DFT results

UAsSe (P4/nmm) by DFT-HSE06 -> theoretical energy gap 0.00 eV [expt.: band gap = 0 eV (PbFCl type, metallic, no gap)]
CaLuCuSeS2 (Cmcm) by DFT-HSE06 -> theoretical energy gap 2.12 eV
KAlMo2O8 (P-3m1) by DFT-HSE06 -> theoretical energy gap 5.42 eV
CuLi<sub>5</sub>Se<sub>3</sub> (#15) by DFT-HSE06 -> theoretical energy gap 2.95 eV
Zn<sub>3</sub>Ca<sub>2</sub> (#63) by DFT-r2SCAN -> theoretical energy gap 0.00 eV
TlTe (#140) by DFT-HSE06 -> theoretical energy gap 0.00 eV
CdMgGe<sub>2</sub>As<sub>4</sub> (#82) by DFT-HSE06 -> theoretical energy gap 1.12 eV
La<sub>6</sub>Si<sub>2</sub>Te<sub>3</sub>S (#12) by DFT-HSE06 -> theoretical energy gap 0.00 eV